rev-vdW-DF2 gives the band of the antisymmetric Si-O stretch of O bonded to two Si (mixed with the Si-O stretch of OH bonded to Si; the lower in wavenumber of 2 such; one mode per cell) at the reacting site after the step O-H* + O-SiMe2(NMe2)* → (O)2SiMe2* + HNMe2 (earlier: SiMe2(NMe2)2 binds at O-H and loses NMe2 as HNMe2) on a-SiO₂ with 4.1 surface OH sites per nm² (cell covering 1.5 square nanometres) (remark: one small patch, and a learned potential made the glass; the product may have lower forms) an average interatomic distance in the bonds that stretch of 1.663 Å. rev-vdW-DF2 predicts that the band of the N-C stretch of CH2 bonded to C and N (mixed with the N-C stretch of CH3 bonded to N; skeletal bend at Si bonded to N and three Si; one mode per cell) at the reacting site after the step Si-H* + Hf(NEtMe)4 → Si-NEtMe* + HfH(NEtMe)3 on H-passivated Si(100)-2×1 surface made up of H–Si–Si–H dimers (cell covering 1.2 square nanometres) (remark: the product may have lower forms) has an average interatomic distance in the bonds that stretch of 1.464 Å.